Computed values

| Crystal | Space group | Case | Method | Remark | Result |
|---|---|---|---|---|---|
| PbTe | P63/mmc | -2% uniaxial strain along [0001] | DFT (LDA) | - | strain energy per atom 1.956 meV/atom; σ (uniaxial, tension positive) -0.868 GPa |
| Ni8As2P | #12 | (001) biaxial strain, ε = +1.6% | MACE-MPA-0 (machine-learned potential) | - | strain energy per atom 3.679 meV/atom; direction-averaged in-plane stress σip (positive for tension) 2.966 GPa |
| rock-salt NpS | - | (001) biaxial strain, ε = +1.6% | DFT-PBEsol | doubtful | strain energy per atom 8.901 meV/atom |
| SrAg3Al2 intermetallic | #191 | -3% [0001] uniaxial strain | r²SCAN+rVV10 | doubtful | strain energy per atom 5.635 meV/atom |
| chalcopyrite CuGaS2 | - | -3.6% (110) biaxial strain, out-of-plane dimension fixed | PET-OMAD-S (machine-learned potential) | - | strain energy per atom 31.24 meV/atom; direction-averaged in-plane stress σip (positive for tension) -8.251 GPa |
| AuIn2SnBi | P3m1 | +1.5% biaxial strain in the (0001) plane | PET-OMat-S (machine-learned potential) | - | strain energy per atom 1.593 meV/atom; direction-averaged in-plane stress σip (positive for tension) 0.502 GPa |
| CuSn2Te3 | Immm | +3.6% uniaxial strain along [100], other dimensions held | PET-OMAD-S (machine-learned potential) | - | strain energy per atom 8.362 meV/atom; σ (uniaxial, tension positive) 2.676 GPa |
| WO3 (tungsten oxide) | #129 | shear strain of +6.75% between the [100] and [001] directions | DFT (LDA) | - | strain energy per atom 12.18 meV/atom; stress in shear 4.264 GPa |
| Sc3S | Cmcm | +3% uniaxial strain along [010], other dimensions held | MACE-MPA-0 (machine-learned potential) | - | strain energy per atom 4.848 meV/atom; σ (uniaxial, tension positive) 2.562 GPa |
| MgCdGe (magnesium cadmium germanide) | #216 | +2.25% strain along the [111] axis, no transverse cell relaxation | DFT (r2SCAN) | - | strain energy per atom 3.642 meV/atom; σ (uniaxial, tension positive) 2.313 GPa |
| CsCl-type CoSi | - | -0.5% [111] uniaxial strain | PET-OMat-S (machine-learned potential) | - | strain energy per atom 0.201 meV/atom; σ (uniaxial, tension positive) -1.157 GPa |
| Ga2PAs | Cm | +3% biaxial strain in the (010) plane, other dimensions held | GFN1-xTB (tight binding) | - | strain energy per atom 17.98 meV/atom; direction-averaged in-plane stress σip (positive for tension) 3.887 GPa |